Cs2LiGaF6 (space group P-3m1) by DFT-r2SCAN => mass density 4.47 g/cc, energy above the lowest-energy combination of other phases -23 meV/atom, E_coh per atom 4.19 eV/atom
CsTi2Bi2H (space group P4/mmm) by r²SCAN+rVV10 => average volume per atom 25.6 Å3/atom
AuO (space group P4_2/mmc) by DFT-r2SCAN => mass density 11.71 g/cc, E_coh per atom 3.08 eV/atom, electronic DOS g(EF) 0.341 per eV per atom
K2TaNbO6 (space group R3m) by DFT-PBEsol => net magnetic moment μ 0.00 μB/atom
In3PS2 (space group P3m1), gap: HSE06, wavelength: 589, thickness: 500 by PBE with spin-orbit coupling, by independent particles and with the shift to HSE06's gap, where absorption reaches 1 per μm => photon energy at which the absorption coefficient reaches 1 μm⁻¹ with spin-orbit coupling 1.15 eV
HgICl (space group Cm) by rev-vdW-DF2 => E_form -0.47 eV/atom
K2SnSiH6 (space group Pm) by r²SCAN+rVV10 => E_form -0.16 eV/atom
DyTi2O5 (space group Pbam) by DFT-r2SCAN => E_form -3.50 eV/atom